DFT results

| formula | space group | case | method | result |
|---|---|---|---|---|
| Ga2Te2Se | Cc | temperature: 600, bands: hse06, carriers: electrons, doping: 19 | perturbation theory (r²SCAN) | ε∞ (AMSET input) 8.2 |
| BiScO4 | P2/c | - | r²SCAN | mass density 6.97 g/cm^3; E_hull (compound itself excluded from the hull) 23 meV per atom; E_coh 5.08 eV/atom |
| CdSbP | R3m | - | rev-vdW-DF2 | mass density 6.24 g/cm^3; E_hull (compound itself excluded from the hull) 200 meV per atom; density of states at the Fermi level 0.42 per eV per atom |
| Zr2V2C3 | C2/m | (1 0 1) surface plane | r²SCAN | WF 3.7 eV |
| LaCuO3 | R-3c | - | r²SCAN+U with the gap of HSE06, with independent particles | imaginary part of the film's refractive index at 365 nm 2.10; thin-film refractive index (n) at λ = 365 nm 1.86 |
| Ti3O5 (trititanium pentaoxide) | C2/m | wavelength: 633, thickness: 10 | r²SCAN | solar absorptance αs (flat surface) 64 %; visible light transmittance of a film 10 nm thick 72 %; width of the photon-energy interval showing hyperbolic behaviour 0.31 eV; absolute reflectance anisotropy between polarizations at 633 nm 41 points |
| Cd2Ta2O7 | Fd-3m | - | Boltzmann equation in the hybrid HSE06 | relative coherence contribution to the lattice thermal conductivity at room temperature (BTE, HSE06) 45.27 %; κL,max/κL,min at room temperature (HSE06, BTE) 1.00; HSE06-BTE phonon thermal conductivity at room temperature, minimised over all directions 1.96 W/(m·K); mean ratio of phonon linewidth to phonon frequency at room temperature from the Boltzmann equation with HSE06 force constants 7.12 %; κl,avg (HSE06, T = 300 K) 1.96 W/(m·K) |
| Sc2SbS | Pnma | - | r²SCAN | rms Fermi velocity 3.47 10⁵ m/s; plasma frequency along the a axis 2.55 eV; plasma frequency for light polarized along b 2.55 eV; ωp,c 1.48 eV |